At the r2SCAN meta-GGA level, ScAlN2 (space group R-3m) shows an a-axis lattice constant of 3.040 Å, a c of 14.77 Å, a ρ_calc of 4.213 g/cm^3, a mean nearest-neighbor separation of 2.116 Å, a shortest Al nearest-neighbour distance of 2.086 Å and a longest Al–X distance (X = first-shell neighbor) of 2.086 Å. According to r2SCAN meta-GGA, MgHgSe2 (space group P-4m2, tetragonal) (+1.2% biaxial strain parallel to (001)) has an a-axis lattice constant of 4.367 Å, a c of 5.870 Å, a ρ_calc of 5.678 g/cm^3, a mean nearest-neighbor separation of 2.606 Å, a shortest Se nearest-neighbour distance of 2.579 Å and a longest Se–X distance (X = first-shell neighbor) of 2.685 Å. According to r2SCAN meta-GGA, HgTl2Cl2 (space group I4/mmm, tetragonal) has an a-axis lattice constant of 5.235 Å, a c of 13.24 Å, a ρ_calc of 6.224 g/cm^3, a mean nearest-neighbor separation of 3.226 Å and a Cl–neighbour distance averaged over the 4 closest atoms of 2.998 Å. At the HSE06 hybrid DFT level, PNO (space group Cc, monoclinic) (+2% biaxial strain parallel to (001)) shows an a-axis lattice constant of 6.752 Å, a b of 6.759 Å, a c of 4.648 Å, a ρ_calc of 2.567 g/cm^3, a mean nearest-neighbor separation of 1.564 Å and a shortest N nearest-neighbour distance of 1.550 Å. According to r2SCAN meta-GGA, InGa3NP2As (space group Pmm2, orthorhombic) (-3% biaxial strain parallel to (001)) has an a-axis lattice constant of 3.715 Å, a b of 7.364 Å, a c of 5.518 Å, a ρ_calc of 5.223 g/cm^3, a mean nearest-neighbor separation of 2.172 Å and a shortest Ga nearest-neighbour distance of 1.962 Å. At the r2SCAN meta-GGA level, CuAl3P2Se2 (space group P-4m2, tetragonal) (-1% biaxial strain parallel to (001)) shows an a-axis lattice constant of 3.853 Å, a c of 11.25 Å, a ρ_calc of 3.624 g/cm^3, a mean nearest-neighbor separation of 2.377 Å, a shortest P nearest-neighbour distance of 2.362 Å and a longest P–X distance (X = first-shell neighbor) of 2.369 Å. At the r2SCAN meta-GGA level, NaSr2SbO (space group P4/mmm, tetragonal) shows an a-axis lattice constant of 5.092 Å, a c of 4.769 Å, a ρ_calc of 4.511 g/cm^3 and a mean nearest-neighbor separation of 2.670 Å. At the r2SCAN meta-GGA level, NaSrSeCl (space group R3m, rhombohedral) shows an a-axis lattice constant of 4.379 Å, a c of 20.27 Å, a ρ_calc of 3.329 g/cm^3 and a mean nearest-neighbor separation of 2.980 Å. According to r2SCAN meta-GGA, Sn2S3Se (space group Ima2) (-2% biaxial strain in the (001) plane) has an a-axis lattice constant of 7.381 Å, a b of 10.34 Å, a c of 7.499 Å, a ρ_calc of 4.790 g/cm^3, a mean nearest-neighbor separation of 2.581 Å and a shortest S nearest-neighbour distance of 2.562 Å. At the r2SCAN meta-GGA level, CaLaPd2As2 (space group C2/m, monoclinic) shows an a-axis lattice constant of 7.475 Å, a b of 4.310 Å, a c of 8.144 Å, a ρ_calc of 6.857 g/cm^3, a mean nearest-neighbor separation of 2.723 Å and a Ca–neighbour distance averaged over the 12 closest atoms of 3.195 Å. According to HSE06+D3, B2Cl3I3 (space group Pm, monoclinic) has an a-axis lattice constant of 6.685 Å, a b of 7.432 Å, a c of 6.943 Å, a ρ_calc of 2.775 g/cm^3, a mean nearest-neighbor separation of 1.874 Å and a lattice parameter β (conventional cell) of 118.1 °. According to r2SCAN meta-GGA, MgPtCu2 (space group P4/mmm) has an a-axis lattice constant of 3.768 Å, a c of 3.816 Å, a ρ_calc of 10.62 g/cm^3, a mean nearest-neighbor separation of 2.664 Å and a Pt–neighbour distance averaged over the 12 closest atoms of 2.676 Å.